PET-OMat-S (machine-learned potential) run on Co-Pt-Al compound CoPtAl2 in P21, under uniaxial strain of -1.5% in the [100] direction finished: energy relative to the unstrained cell = 1.872 meV/atom, uniaxial stress, positive in tension = -2.976 GPa
r2SCAN run on Bi2CN2O2 in P-3m1, +1.2% biaxial strain in the (10-10) plane finished: energy relative to the unstrained cell = 1.897 meV/atom, mean in-plane stress, positive in tension = 1.777 GPa
r2SCAN run on hcp aluminium, under uniaxial strain of +1.6% in the [0001] direction (remark: doubtful: the k-mesh, or the interpolation on it, may be too coarse) finished: energy relative to the unstrained cell = 2.822 meV/atom, uniaxial stress, positive in tension = 2.627 GPa
r2SCAN run on vanadium selenide (V3Se4) in P-1, +1.5% strain along the [001] axis, no transverse cell relaxation (remark: doubtful) finished: energy relative to the unstrained cell = 7.385 meV/atom, uniaxial stress, positive in tension = 1.545 GPa
PET-OMat-S (machine-learned potential) run on Hf-Fe-Zr compound HfFe4Zr in F-43m, under uniaxial strain of -2% in the [001] direction finished: energy relative to the unstrained cell = 2.537 meV/atom, uniaxial stress, positive in tension = -2.834 GPa
r²SCAN+rVV10 run on Sc6SeTe8 in P3m1, (0001) in-plane biaxial strain of +1% finished: energy relative to the unstrained cell = 1.576 meV/atom, mean in-plane stress, positive in tension = 0.905 GPa
MACE-MPA-0 (machine-learned potential) run on AgCuPS4 in I-4, (001) in-plane biaxial strain of -0.75% finished: energy relative to the unstrained cell = 0.154 meV/atom, mean in-plane stress, positive in tension = -0.143 GPa
CHGNet 0.3.0 (machine-learned potential) run on TiSi3NbC5 in P3m1, -1% uniaxial strain along [0001] finished: energy relative to the unstrained cell = 0.671 meV/atom, uniaxial stress, positive in tension = -1.539 GPa
r2SCAN run on Sc-Au-Cu compound Sc4Au3Cu in P4/mmm, (001) in-plane biaxial strain of +1.5% (remark: doubtful) finished: energy relative to the unstrained cell = 4.047 meV/atom
SevenNet-l3i5 (machine-learned potential) run on NaHCl2 in Pnnm, +4.5% strain along the [010] axis, no transverse cell relaxation finished: energy relative to the unstrained cell = 2.838 meV/atom, uniaxial stress, positive in tension = 0.876 GPa
PET-MAD-S 1.6 (machine-learned potential) run on indium copper tin antimonide (In2Cu3SnSb3) in Cm, under uniaxial strain of -1.5% in the [010] direction finished: energy relative to the unstrained cell = 0.224 meV/atom, uniaxial stress, positive in tension = -0.305 GPa
SevenNet-l3i5 (machine-learned potential) run on Ca6SnSiO2 in P4/mmm, (110) in-plane biaxial strain of +1.2% finished: energy relative to the unstrained cell = 2.039 meV/atom, mean in-plane stress, positive in tension = 1.203 GPa
HSE06 run on lead tin selenide (PbSn2Se3) in Immm, (001) in-plane biaxial strain of +2.25% finished: energy relative to the unstrained cell = 7.261 meV/atom, mean in-plane stress, positive in tension = 2.045 GPa
r2SCAN run on indium gallium nitride (In4GaN5) in I4/m, under uniaxial strain of +0.8% in the [100] direction finished: energy relative to the unstrained cell = 0.502 meV/atom, uniaxial stress, positive in tension = 1.823 GPa
r2SCAN run on Pb4CdS3Se2 in I4/mmm, under uniaxial strain of +1.2% in the [001] direction finished: energy relative to the unstrained cell = 0.974 meV/atom, uniaxial stress, positive in tension = 0.983 GPa
GFN1-xTB (tight binding) run on Nb6Cr in C2/m, +3% biaxial strain in the (010) plane finished: energy relative to the unstrained cell = 13.41 meV/atom, mean in-plane stress, positive in tension = 3.613 GPa
MS-PBEl run on B2 PdAl, (001) in-plane biaxial strain of -0.8% (remark: doubtful: the k-mesh, or the interpolation on it, may be too coarse) finished: energy relative to the unstrained cell = 0.160 meV/atom, mean in-plane stress, positive in tension = -0.709 GPa
r2SCAN run on Pb4SnS2Se3 in R-3m, (0001) in-plane biaxial strain of -2% finished: energy relative to the unstrained cell = 5.817 meV/atom, mean in-plane stress, positive in tension = -1.657 GPa
MACE-MPA-0 (machine-learned potential) run on rubidium praseodymium selenide (RbPrSe2) in R-3m, under biaxial strain of +2.4% in the (10-10) plane, other dimensions fixed finished: energy relative to the unstrained cell = 9.250 meV/atom, mean in-plane stress, positive in tension = 1.708 GPa
MACE-MPA-0+D3(BJ) (machine-learned potential) run on NpO2F2 (neptunyl(VI) fluoride) in R-3m, +3% strain along the [11-20] axis, no transverse cell relaxation finished: energy relative to the unstrained cell = 6.818 meV/atom, uniaxial stress, positive in tension = 4.580 GPa
SevenNet-l3i5 (machine-learned potential) run on scandium copper oxide (ScCu7O12) in Im-3, (110) in-plane biaxial strain of +1.5% finished: energy relative to the unstrained cell = 3.191 meV/atom, mean in-plane stress, positive in tension = 3.480 GPa
vdW-DF3-opt2 run on Cu4Al in P213, +3% biaxial strain in the (001) plane (remark: doubtful) finished: energy relative to the unstrained cell = 8.265 meV/atom
PBEsol run on K2UO4 in I4/mmm, +1% biaxial strain in the (100) plane finished: energy relative to the unstrained cell = 1.603 meV/atom, mean in-plane stress, positive in tension = 1.423 GPa
r²SCAN+D4 run on LuAu2 in P6/mmm, +2.4% uniaxial strain along [0001] (remark: doubtful) finished: energy relative to the unstrained cell = 4.246 meV/atom
r2SCAN run on W4Mo3 in I4/mmm, +2% uniaxial strain along [110] finished: energy relative to the unstrained cell = 7.051 meV/atom, uniaxial stress, positive in tension = 7.267 GPa
PET-OMAD-S (machine-learned potential) run on CuAsSe4 in C2/m, under +3.6% shear between [100] and [010] finished: energy relative to the unstrained cell = -4.965 meV/atom, shear stress = -0.076 GPa
r²SCAN+rVV10 run on C5FeO5 in C2/c, -1.2% biaxial strain in the (100) plane finished: energy relative to the unstrained cell = 0.309 meV/atom, mean in-plane stress, positive in tension = -0.308 GPa
GFN1-xTB (tight binding) run on titanium tin platinum sulfide (Ti2SnPtS8) in P3m1, (0001) in-plane biaxial strain of -2.4% (remark: doubtful: it relaxed to a cell whose proportions differ from the given one's by over 8%) finished: energy relative to the unstrained cell = 7.556 meV/atom, mean in-plane stress, positive in tension = -3.061 GPa
PBEsol run on Ga2B2P3Sb in R3m, (0001) in-plane biaxial strain of +3% finished: energy relative to the unstrained cell = 20.86 meV/atom, mean in-plane stress, positive in tension = 6.128 GPa
PET-OMat-S (machine-learned potential) run on WSi2 in Pnma, -1.6% biaxial strain in the (001) plane finished: energy relative to the unstrained cell = 9.844 meV/atom, mean in-plane stress, positive in tension = -7.031 GPa
r²SCAN+rVV10 run on ZnSnSCl2 in Cmcm, under uniaxial strain of +1.6% in the [001] direction finished: energy relative to the unstrained cell = 0.530 meV/atom, uniaxial stress, positive in tension = 0.547 GPa
PBEsol run on Hg2MgSTe2 in I-4m2, +1% biaxial strain in the (110) plane finished: energy relative to the unstrained cell = 0.689 meV/atom, mean in-plane stress, positive in tension = 0.362 GPa